O vacancy with 2 added F atoms near the amorphous HfO2/amorphous InGaZn4O7 interface, 0.6 Å into the amorphous InGaZn4O7 from interface 1 by HISS (remark: one site in one model; a nearby site is lower; a lower state of another sort isn't counted; includes a wider rearrangement of the stack; a lower structure may be missing; not checked against measurements) => total binding energy with respect to 2 isolated F atoms (positive = stable), Fermi level at the a-InGaZn4O7 valence band edge 3.28 eV, energy required to remove 2 F as free atoms, with EF at the mid-gap of amorphous InGaZn4O7 6.68 eV, total binding energy with respect to 2 isolated F atoms (positive = stable), Fermi level at the a-InGaZn4O7 conduction band edge 10.07 eV
Ge-Ge bond oxidation by HO2⁻ in water (Ge cluster model Ge(GeH3)2F-GeH3), 3 further explicit waters, etchant at 1 mol/L, multistep oxidation by ωB97M-V/SMD//B3LYP-D4 (remark: this method missed its lab check) => ΔGRC relative to isolated reactants (T = 25 °C) 15.6 kJ/mol, G_rel of the intermediate (adduct, 25 °C, separated reactants as reference) -9.5 kJ/mol, Gibbs free energy change from the free reactants to the second transition state (Ge–O bond forms as the Ge–Ge and O–O bonds break) at 25 °C 76.2 kJ/mol, G_rel of the product complex (25 °C, reference: infinitely separated reactants) -373.0 kJ/mol
anatase TiO2:Y,Ta (1 Y and 1 Ta at Ti sites, 8-formula-unit cell), lowest arrangement found, stress-free, space group P1, the ideal anatase cell's axes a ≤ b by r²SCAN+rVV10 (remark: this method missed its lab check; the cell is polar, so this may be a frozen ferroelectric's response) => soft phonon frequency for polarization along a 137 1/cm, soft phonon frequency for polarization along b 131 1/cm, soft phonon frequency for polarization along c 270 1/cm, soft-mode share of the a-axis lattice permittivity 0.20, relative contribution of the soft mode to the lattice dielectric constant along b 0.22, proportion of the ionic dielectric response along c arising from the soft phonon 0.20
gas-phase reaction SnH3(OEt) → SnH3(OH) + C2H4 by transition-state theory on ωB97M(2)//PBE0-D3(BJ) (remark: not checked against measurements) => log10 of the first-order rate coefficient at the high-pressure limit, in s⁻¹, at 200 °C -14.8, log10 of the first-order rate coefficient at the high-pressure limit, in s⁻¹, at 300 °C -9.7, log10 of the first-order rate coefficient at the high-pressure limit, in s⁻¹, at 400 °C -6.2
bilayer of GaSe-type In2SSe (Se-In-In-S from the bottom) on InSe in AbbA BccB stacking, sites lettered from the bottom, anions in capitals, strained to a common lattice by HSE06 on r²SCAN+rVV10 geometries (remark: not checked against measurements) => vacuum-aligned VBM (upper-side vacuum as zero, at 0.19 of the Γ-to-K path) -6.415 eV, proportion of the valence-band-edge state localised in layer 1 from the bottom 50 %, proportion of the valence-band-edge state localised in layer 2 from the bottom 50 %, vacuum-aligned CBM at the Gamma point (top-side vacuum reference) -4.479 eV, wavefunction weight on layer 1 from the bottom at the conduction band edge Ec 34 %, wavefunction weight on layer 2 from the bottom at the conduction band edge Ec 66 %
an isolated pair of neutral N and Ba atoms, lowest electronic state found, relative to the separate atoms by scalar-relativistic MP2 (remark: not checked against measurements) => energy relative to the separated atoms at R = 1.2 Å 22.45 eV, energy relative to the separated atoms at R = 1.3 Å 12.23 eV, energy relative to the separated atoms at R = 1.4 Å 6.075 eV, energy relative to the separated atoms at R = 1.5 Å 2.385 eV, energy relative to the separated atoms at R = 1.6 Å 0.198 eV, energy relative to the separated atoms at R = 1.8 Å -1.814 eV
hydroxylated monoclinic ZrO2(-111), with 4.5 bridging OH per nm², reaction Zr(NMe2)4 → Zr(NMe2)3* + NMe2* (Zr(NMe2)4 = tetrakis(dimethylamido)zirconium) at a full inhibitor layer of bis(dimethylamino)dimethylsilane (bound by SiMe2(NMe2)2 + H* → SiC4H12N* + C2H7N; 2.3 per nm²), 1.33 nm² cell by HSE06-D3(BJ)//r²SCAN+rVV10 (remark: not checked against measurements; from a constrained structure, not a true saddle; the reference layer relaxed to a lower form) => ETS relative to the separated reactants 4.69 eV, ETS − EIS, with the adsorbed state as initial state (IS) 5.39 eV, transition-state energy difference between the inhibited and uninhibited surfaces (inhibited − uninhibited, each at its best site) 6.64 eV
cation-terminated In0.5Ga0.5As(001) capped with Al2O3, As atom (bonded to 2 Ga at 2.42 to 2.49 Å and 2 In at 2.64 to 2.66 Å; 4.0 Å from the defect's centre; 7.8 Å into the In0.5Ga0.5As from the interface) at an As vacancy (charge +1; 7.9 Å into the In0.5Ga0.5As from the interface) in a stack by HSE06 ΔSCF (remark: atoms' shifts narrowly missed their lab check; one small model of the interface; the alloy is an ordered stand-in) => ΔBE(As 3d) vs. the interior average of defect-free In0.5Ga0.5As 0.41 eV
the aqueous conversion of [Ga(HO2)3(H2O)2] (trigonal bipyramidal, singlet, ligand bound by 3 O, protonated at O ×3) to [Ga(HO2)3(H2O)3] (octahedral, singlet, ligand bound by 3 O, protonated at O ×3), balanced by liquid water; ligand, in any protonation state: peroxide by r²SCAN-D4/SMD//B3LYP-D4 with no outer waters (remark: not checked against measurements) => standard Gibbs free energy change at 25 °C 8.8 kJ/mol
gas-phase reaction AlCl(OH)2 → AlCl(OH) + OH by a collision-limit estimate on r²SCAN-D4//PBE0-D3(BJ) (remark: not checked against measurements) => upper limit of log10 k∞ (k∞ in s⁻¹) at 200 °C -38.5, upper limit of log10 k∞ (k∞ in s⁻¹) at 300 °C -28.7, upper limit of log10 k∞ (k∞ in s⁻¹) at 400 °C -21.8
bixbyite In2O3 (space group Ia-3), Si_In–N_O, charge 0, C1 symmetry, local vibrational mode: the 6th highest of 7 found about its light atoms, in a phonon gap by r²SCAN (remark: its lab check passed, but had no case like this; the structure may be metastable in r2SCAN) => harmonic wavenumber ν̃ 278 1/cm, harmonic wavenumber after ¹⁴N → ¹⁵N isotopic substitution at the defect N atom 278 1/cm, wavenumber ν̃ in the harmonic approximation (Si-30 replacing Si-28 on the defect's Si site) 277 1/cm, harmonic wavenumber after ¹⁶O → ¹⁸O isotopic substitution of one oxygen atom 1.72 Å from the defect's silicon 274 1/cm
gaseous SnHEt3, name: triethylhydridotin by PBE0-D3(BJ)//ωB97X-D3(BJ) (remark: not checked against measurements) => ionisation energy (vertical) 8.79 eV, IE_ad 8.03 eV
interstitial carbon at the (011) twin boundary in NiSi (MnP structure type), most stable interstitial site, one solute atom per 0.66 nm² by r²SCAN (remark: not checked against measurements) => segregation energy, E_seg, with the solute at an interstitial site in bulk NiSi as reference (negative for attraction) -0.66 eV
(101) face of alpha-cristobalite SiO2 carrying 4.9 hydroxyls per square nanometre as single silanols, surface Si atom (bonded to 3 O, and to S of the adsorbate; 1.8 Å below the adsorbate-free surface's top heavy atom) beside the adsorbed product of the step OH* + EtSH → SEt* + H2O, coverage 0.61 per nm² by r²SCAN+rVV10 (remark: the product may have lower forms) => Si-O bond length (min) 1.61 angstrom, Si-O bond length (max) 1.62 angstrom, Si(surface)-S(adsorbate) bond distance 2.12 angstrom
gaseous Zr(OH), name: hydroxozirconium by ωB97X-D3(BJ) => Hirshfeld charge q(Zr) 0.17 e, Hirshfeld charge on the hydroxyl group -0.17 e, net Hirshfeld spin population at the Zr site 1.00, OH ligand Hirshfeld spin population 0.00
2H-MoSe2 (space group P63/mmc), Sn on Mo's site, in the growth that favours it most, with chemical potentials relative to the elements of -0.58 eV for Sn and -1.52 eV for Mo by r²SCAN+rVV10 with HSE06 band edges (remark: not converged with the cell's size; the defect may not keep this charge in a larger cell; not checked against measurements) => formation energy (charge +2, Fermi level at VBM) 3.40 eV
Br2 adsorbed on H-terminated Si(111), with one H on each top Si atom, coverage 0.87 per nm², reacted: split into 2 × Br (on Si), 1 Br-Br bond opened by RPBE-D3//r²SCAN+rVV10 (remark: not checked against measurements; other products may be lower) => reactive adsorption energy from the gas (negative if exothermic) -1.72 eV
Sc-doped m-ZrO2 (P21/c), 6.25 cat% Sc, with 1.56% compensating O vacancies, clamped to the polar phase's (111) plane at +1% biaxial strain, in its own lowest orientation, one quasi-random Zr30Sc2O63 cell by LDA (remark: not checked against measurements) => tr(ε^S)/3 (static, relative) 20.6, out-of-plane static permittivity at fixed strain, long axis about 55° and twofold axis about 55° from the film normal, with the normal inside the obtuse monoclinic angle 21.5, ⟨ε∞⟩ 5.44, lowest principal clamped static permittivity ε^S 18.8, intermediate principal clamped static permittivity ε^S 20.9, maximum principal value of the clamped static dielectric tensor (constant strain) 22.0
underdense amorphous InGaZnO4 of density 4.75 g/cm³, In atom (neighbours O at 2.04, 2.10, 2.14, 2.16 and 2.20 Å; nearest metal In at 3.15 Å; 4.57 Å from the defect) at an O vacancy holding two H (charge +1; as H2; the missing O was bonded to 2 In, 1 Ga and 1 Zn; nearest metals Zn at 2.2 Å, Ga at 2.3 Å, In at 2.6 Å, In at 2.6 Å and Ga at 3.2 Å) by HSE06 on r²SCAN geometries (remark: not checked against measurements; a learned potential made the glass; this method's Ga and In couplings were 30 to 70% too small in two measured radicals; the isotropic part lacks core polarization; this form is never the stable one in HSE06) => ¹¹⁵In isotropic hyperfine coupling constant 33.8 MHz, smallest-magnitude principal value of the ¹¹⁵In hyperfine tensor 32.3 MHz, ¹¹⁵In hyperfine coupling tensor principal component (intermediate in magnitude) 32.4 MHz, strongest principal hyperfine coupling to the indium-115 nucleus 36.6 MHz
MoCp2 adsorbed on Mo(321) by rev-vdW-DF2 => shortest Mo-Mo bond length at the adsorbate/surface interface 2.46 angstrom, shortest C–Mo bond length between adsorbate and surface 2.26 angstrom, shortest H–Mo bond length between adsorbate and surface 2.07 angstrom, length of the longest C-C bond within the adsorbed species 1.54 angstrom, max. Mo-C bond length (adsorbate) 2.64 angstrom, max. C-H bond length (adsorbate) 1.15 angstrom
the gas-phase dissociation SiMe2(OSiMe3)2 → (CH3)3SiOSi(CH3)OSi(CH3)3 + CH3, parent molecule: octamethyltrisiloxane by r²SCAN-D4//ωB97X-D3(BJ) (remark: not checked against measurements) => bond dissociation energy at 0 K 3.73 eV
ZrP (space group Fm-3m), averaged over orientations, single crystal with fully diffuse surfaces by PBEsol + a Boltzmann size-effect model (remark: not checked against measurements; its bulk resistivity comes from a calculation that missed its lab check) => resistivity of a 5 nm wide square wire at 295 K 41.8 μΩ-cm, resistivity of a 10 nm wide square wire at 295 K 31.8 μΩ-cm, resistivity of a 20 nm wide square wire at 295 K 27.1 μΩ-cm, resistivity of a 50 nm wide square wire at 295 K 24.5 μΩ-cm
gaseous GaCH6N, the monomer of Ga3(CH4N)3H6 (CH4N has SMILES C[NH-]), from the crystal with space group Pna21, 4 formula units per primitive cell by rev-vdW-DF2 => net dipole moment 1.01 D
a-InGaZnO (In:Ga:Zn = 3:2:1), O atom (of a hydroxyl; neighbours Zn at 2.05 Å (which has 5 O), In at 2.16 Å (6 O), In at 2.63 Å (6 O); H at 0.975 Å; 0.97 Å from the defect) at interstitial H (charge +1; as a hydroxyl; nearest metals Zn at 2.4 Å, Ga at 2.5 Å, In at 2.6 Å, In at 2.9 Å and Ga at 3.0 Å) by HSE06 on r²SCAN geometries (remark: such values missed their lab check; a learned potential made the glass) => ¹⁷O quadrupolar coupling constant C_Q -5.74 MHz, EFG tensor asymmetry 0.86
F⁻-induced Si–O bond scission in the SiO2 model cluster SiF3-OSi(OH)2F in water, 3 further explicit waters, etchant at 1 mol/L, associative path by ωB97M-V/SMD//B3LYP-D4 (remark: this method missed its lab check; no saddle was found, so a constrained structure stands in for it) => electronic energy of the first transition state (Si-F bond formation) relative to the separated reactants -67.7 kJ/mol
CO adsorbed on 4H-SiC(0001), with one H on each top Si atom, coverage 1.02 per nm², intact by r²SCAN+rVV10 => slab deformation energy 0.00 eV, molecular deformation energy on adsorption 0.00 eV, interaction energy of the strained adsorbate and surface in the distortion/interaction analysis -0.07 eV, adsorption energy contribution from nonlocal vdW correlation -0.06 eV, ΔE_ZPE on adsorption 0.01 eV, maximum adsorbate vibrational wavenumber (harmonic approximation) 2189 1/cm
isolated neutral Li–Be atom pair, lowest electronic state found, relative to the separate atoms by scalar-relativistic Hartree-Fock (remark: not checked against measurements) => energy relative to the separated atoms at R = 0.6 Å 33.77 eV, energy relative to the separated atoms at R = 0.7 Å 21.78 eV, energy relative to the separated atoms at R = 0.8 Å 15.08 eV, energy relative to the separated atoms at R = 0.9 Å 11.10 eV, energy relative to the separated atoms at R = 1 Å 8.544 eV, energy relative to the separated atoms at R = 1.1 Å 6.765 eV
beta-Si3N4 (space group P63/m), Mg on Si's site next to P on Si's site, charge 0, C1 symmetry by r²SCAN => smallest bond length r(P–N) at the defect centre 1.566 angstrom, total spin magnetic moment 1 Bohr magnetons
MoSi2, step along [1-10] on the (110) surface, C11b structure, unreconstructed, one layer high, from the vicinal (2 2 -1) surface with terraces 15.6 Å wide, third lowest-energy edge termination in PBEsol at midway chemical potentials, whose least coordinated atom is Mo with 5 neighbours, with 1 fewer Si atom per period than the crystal and its terraces would have by RPBE on rescaled PBEsol geometries (remark: the same calculation in r2SCAN+rVV10 missed its lab check) => step energy per repeat unit at the midpoint of the pure-element chemical potential limits 1177 meV, formation energy per unit length of step edge (chemical potentials centered between the pure-element bounds) 257.8 meV/Å, formation energy per step period at the chemical potential of elemental molybdenum 828 meV, formation energy per step period at the chemical potential of elemental silicon 1526 meV
gas-phase reaction Mg(OEt)2 + H2O → Mg(OH)(OEt) + EtOH by ωB97M(2)//PBE0-D3(BJ) (remark: not checked against measurements; the saddle lies below the separated products; the reactants first form a complex; the barrier from the reactants' complex may be much higher) => single-step enthalpy of the transition state relative to separated reactants at 298 K -78.5 kJ/mol
gas-phase dissociation GaMe(NMe2)⁺ → Ga(NMe2)⁺ + CH3 by ωB97M-V//ωB97X-D3(BJ) (remark: not checked against measurements) => D(0 K) 2.36 eV
clean Ru(0001), O atom (in OH; bonded to H, and to 3 Ru of the surface) of reacted MeSO3H (split into CH3O2S (on Ru) and OH (on Ru)), coverage 0.99 per nm² by r²SCAN on r²SCAN+rVV10 geometries (remark: other products may be lower) => Q_Bader of O (ground state) -1.20 e, q_Bader(O) with the core hole (hole charge included) -0.84 e, Bader electrons gained by the adsorbate upon core-hole creation (overestimates the charge transfer) 0.54